DFT results

exit-channel complex of the gas-phase TaBr₅ + Si₂Cl₆ → Ta(SiCl₃)Br₄ + SiBrCl₃ silylation, singlet / r2SCAN-D4//ωB97X-D3(BJ) (remark: not checked against measurements) / enthalpy at 298 K relative to the separated reactants 26.7 kJ/mol
reactant complex of the gas-phase abstraction Al(CH3CH(CH3)O)(CH3)2 + F → Al(CH3C(CH3)O)(CH3)2 + HF, doublet / ωB97M-V//ωB97X-D3(BJ) (remark: not checked against measurements) / enthalpy at 298 K relative to the separated reactants -339.4 kJ/mol